First-principles data

With r²SCAN, we obtain for missing O atom with 2 H atoms added, near the boundary of amorphous La2O3 on amorphous SiO2 (1.6 angstroms inside the SiO2 (amorphous) from interface 1) (remark: one site in one model; the defect moves or rebonds away from this site; the passivant doesn't stay bonded at the defect; binding against interstitial H probably comes from the glass's unlike sites, not an attraction; an unsure charge correction; its depth differs with its charge; not checked against measurements) a binding energy relative to 2 separated H interstitials 3.5 Å deep in amorphous SiO2 (positive for binding), with the Fermi level at the a-La2O3 midgap of 1.46 eV.